crystal & space group & functional & speed of sound (shear waves, polycrystal) [km s⁻¹] & Debye temperature (elastic) [K] \\
\hline
WSnO4 & Cmmm, No. 65 & DFT-r2SCAN & 3.330 & 487.2 \\
Cd3SeSTe & C2221 & revPBE0 & 1.760 & 188.7 \\
MnW5Si2 & P-4m2, No. 115 & MACE-MPA-0 (machine-learned potential) & 2.862 & 390.3 \\
Ta2NbCo6Cu3 & Immm, No. 71 & PET-OMat-S (machine-learned potential) & 2.259 & 326.9 \\
Ti3Ta2NbW3Al3 & Imm2 & DFT-HSE06 & 2.756 & 362.5 \\
Na2AlInH8 & Amm2 & PET-OMat-S (machine-learned potential) & 1.775 & 241.4 \\
Ga6N2Sb3As & P1 & PET-OMAD-S (machine-learned potential) & 2.588 & 312.9 \\
ordered FeAl0.75Ga0.25Ge & I4mm, No. 107 & SevenNet-l3i5 (machine-learned potential) & 2.314 & 318.9 \\
Ni2Ag3 & R-3m, No. 166 & DFT-PBEsol & 2.260 & 312.3 \\
NbMoCo6 & P4/mmm, No. 123 & DFT-PBEsol & 3.515 & 517.9 \\
MgY3O & Pm-3m, No. 221 & DFT-HSE06 & 3.433 & 399.8 \\
Yb4Ag3PtSb4 & P-43m, No. 215 & PET-OMat-S (machine-learned potential) & 1.302 & 150.1 \\